At the PET-MAD-S 1.6 (machine-learned potential) level, La3CSb in P63/mmc shows a GH of 11.19 GPa, a Young's modulus (Voigt–Reuss–Hill average) of 30.53 GPa, an elastic modulus C11 of 83.40 GPa, an elastic modulus C12 of 28.71 GPa, an elastic modulus C13 of 9.78 GPa and an elastic modulus C33 of 76.10 GPa.
According to DFT-r2SCAN, neutral antisite zirconium on the scandium sublattice (site 2 of 3) in Sc₅ZrP₆ in C2/m, monoclinic (supercell size: 36 atoms, reference: pure elements) has an E_form of 0.25 eV.